DFT results

compound & case & functional & remark & wave number (harmonic) [1/cm] \\
\hline
SiO2(101) (α-cristobalite, 4.9 single silanols/nm²) & band of the O-H stretch of hydrogen-bonded OH bonded to Hf and Si (one mode per cell) at the reacting site after the step O-HfCl3* + H2O2 → O-HfCl2(OOH)* + HCl (earlier: HfCl4 binds at O-H and loses Cl as HCl), A_cell = 1.6 nm² & HSE06-D3(BJ) & such values missed their lab check in r2SCAN+rVV10; the product may have lower forms & 3622 \\